rhombohedral Mg2AlB6 [R-3m, No. 166] was studied in rSCAN (remark: doubtful: it includes the strain energy of another functional's geometry), where its mixing energy relative to AlB2 and MgB2 in the P6/mmm structure equals -29.44 meV/atom.